Simulation summary

| Compound | Symmetry | Functional | Result | experiment |
|---|---|---|---|---|
| GaAl4Sb5 | Imm2 | r²SCAN+rVV10 | theoretical density 4.50 g/cc; decomposition energy (negative if stable) 0 meV atom⁻¹; cohesive energy per atom 3.42 eV/atom | - |
| HoCo2Si2 | I4/mmm | r²SCAN+rVV10 | theoretical density 7.96 g/cc; decomposition energy (negative if stable) -95 meV atom⁻¹; total DOS at the Fermi energy 0.41 per eV per atom | - |
| RbAlSi3O8 | P-1 | r2SCAN | theoretical density 2.87 g/cc; decomposition energy (negative if stable) -10 meV atom⁻¹; cohesive energy per atom 6.21 eV/atom | RbAlSi3O8 (Rb-feldspar, C2/m): density 2.93 g/cm³ (from X-ray cell) |
| PdNa2P | Cmcm | r²SCAN+rVV10 | theoretical density 3.85 g/cc; decomposition energy (negative if stable) 42 meV atom⁻¹; cohesive energy per atom 3.05 eV/atom; total DOS at the Fermi energy 0.53 per eV per atom | - |
| Ni2LaSi2 | C2/c | r2SCAN | theoretical density 6.25 g/cc; decomposition energy (negative if stable) -11 meV atom⁻¹; cohesive energy per atom 5.29 eV/atom; total DOS at the Fermi energy 0.53 per eV per atom | - |
| AgCO3 | C2/c | r2SCAN | theoretical density 4.78 g/cc; decomposition energy (negative if stable) 7 meV atom⁻¹; cohesive energy per atom 4.72 eV/atom | - |
| Y3As2Te | Immm | r2SCAN | theoretical density 5.75 g/cc; cohesive energy per atom 5.16 eV/atom; total DOS at the Fermi energy 0.279 per eV per atom | - |
| Ta3MnFe8 | R3m | r2SCAN | theoretical density 10.94 g/cc; decomposition energy (negative if stable) -6 meV atom⁻¹; cohesive energy per atom 5.47 eV/atom; total DOS at the Fermi energy 0.57 per eV per atom | - |
| IrMo3 | Pm-3n | r2SCAN | theoretical density 13.01 g/cc; decomposition energy (negative if stable) 75 meV atom⁻¹; cohesive energy per atom 6.10 eV/atom; total DOS at the Fermi energy 1.10 per eV per atom | - |
| AlGa2Te3 | C2/m | r²SCAN+rVV10 | theoretical density 4.94 g/cc; decomposition energy (negative if stable) 11 meV atom⁻¹; cohesive energy per atom 3.31 eV/atom | - |
| Mg2GeSiN4 | I-4 | r2SCAN | theoretical density 3.83 g/cc; decomposition energy (negative if stable) 32 meV atom⁻¹; cohesive energy per atom 4.90 eV/atom | - |
| BaBi3Fe3TiO12 | R3 | r²SCAN+U | theoretical density 7.64 g/cc; decomposition energy (negative if stable) 20 meV atom⁻¹ | - |